Computed values

Co3PdNi2 (space group P3m1) | PBEsol | ΔH_f 0.07 eV atom⁻¹
rock-salt CaO (space group Fm-3m), -3.6% biaxial strain in the (110) plane, other dimensions held | MACE-MPA-0 (machine-learned potential) | strain energy per atom 32.72 meV per atom | average of the two in-plane principal stresses (tension taken as positive) -11.27 GPa
C6H14S5 (space group C2), pressure: 3 GPa | HSE06+D3 | calculated electronic band gap 4.78 eV
RuRhCo2Al4 (space group I4/mmm) | RPA@r²SCAN | ΔH_f -0.71 eV atom⁻¹
Hf4C2AsS (space group P-6m2), uniaxial strain ∥ [0001]: -0.5% | SCAN+rVV10 | density of states within about 0.2 eV of the Fermi energy 0.328 states/eV per atom
Y2GaAlN4 (space group C2/m), +1% uniaxial strain along [010], other dimensions held | r2SCAN (remark: doubtful) | electron effective mass 0.39 m_e
double perovskite Sr2AlNbO6, biaxially strained by +2.25% in the (111) plane | PET-OMat-S (machine-learned potential) | V/N 12.6 Å^3/atom
CsRhS2 (space group R3m) | optB88-vdW | hole effective mass (harmonic mean over directions) 1.256 m_e | G_VRH 36.20 GPa | isotropic Young's modulus in the Voigt–Reuss–Hill (VRH) scheme 92.31 GPa | C11 126.1 GPa | C12 47.22 GPa
Na2Hg2CaBi2 (space group R-3m), biaxially strained by +2% in the (0001) plane | MACE-MPA-0 (machine-learned potential) | strain energy per atom 3.002 meV per atom | average of the two in-plane principal stresses (tension taken as positive) 0.787 GPa
ordered Cs0.5Rb0.5CdSb0.5As0.5 (space group Amm2) | SOGGA11 (remark: doubtful: it includes the strain energy of another functional's geometry) | ΔE vs. Imm2 order -1.416 meV per atom
Al6N2P3As (space group P3m1) | HSE06 (remark: doubtful: it includes the strain energy of another functional's geometry) | ΔH_f -0.64 eV atom⁻¹
Hf2PtS6 (space group P-3m1) | rev-vdW-DF2 | electron effective mass 0.55 m_e
PtNb2S4Se2 (space group C2/m), biaxially strained by -2.4% in the (010) plane | rVV10 | V/N 20.1 Å^3/atom
Fe2Ir4Cu3 (space group C2/m) | HISS | calculated electronic band gap 0.00 eV
ordered In0.6Ga0.4As0.6Sb0.4 (space group I-4m2), uniaxial strain ∥ [100]: -1.6% | HSE06 | calculated electronic band gap 0.21 eV
Zn2CdBe4STe6 (space group Cm) | HSE06 | calculated minimum direct band gap 2.530 eV